{"compound": "Ge5Sn3", "space_group": "No. 6", "method": "DFT (PBEsol)", "average DOS within approximately ±0.2 eV of the Fermi level [states/eV per atom]": 0.066}
{"compound": "Al6P5As", "space_group": "Cm", "system": "on the lattice of Ga6P5As", "method": "WC", "calculated lowest direct bandgap [eV]": 0.605}
{"compound": "GeSb4Se8Sn", "space_group": "No. 8", "system": "(010)-plane biaxial strain: -3%", "method": "DFT (PBEsol)", "total energy per atom referenced to zero strain [meV atom⁻¹]": 16.23, "half-trace of the in-plane stress tensor (compression negative) [GPa]": -3.392}
{"compound": "BaSrTi2O6", "space_group": "Fm-3m", "system": "+1% biaxial strain in the (111) plane", "method": "PET-MAD-S 1.6 (machine-learned potential)", "total energy per atom referenced to zero strain [meV atom⁻¹]": 2.831, "half-trace of the in-plane stress tensor (compression negative) [GPa]": 3.615}
{"compound": "Cs2S5Si3Sr8", "space_group": "No. 42", "method": "MACE-MPA-0 (machine-learned potential)", "cell volume per atom [Å^3/atom]": 32.4}
{"compound": "Al2AsSb", "space_group": "No. 156", "system": "(0001)-plane biaxial strain: +2%", "method": "DFT (PBEsol)", "unit cell dimension a [Å]": 4.260, "c-axis lattice parameter [Å]": 6.824, "D_calc [g cm⁻³]": 3.881, "mean nearest-neighbour distance [Å]": 2.539, "shortest Sb nearest-neighbour distance [Å]": 2.640, "distance from antimony to the furthest atom in its first coordination sphere [Å]": 2.674}
{"compound": "C4VZr3", "space_group": "No. 221", "system": "using the Zr3TaC4 cell parameters", "method": "DFT (PBEsol)", "average DOS within approximately ±0.2 eV of the Fermi level [states/eV per atom]": 0.353, "Hill shear modulus [GPa]": 160.0, "VRH Young's modulus [GPa]": 384.3, "elastic tensor component C11 [GPa]": 445.3, "elastic tensor component C12 [GPa]": 98.50, "elastic tensor component C44 [GPa]": 151.6}
{"compound": "SeTeW", "space_group": "No. 186", "method": "HSE06@PBE", "calculated band gap Eg [eV]": 1.05}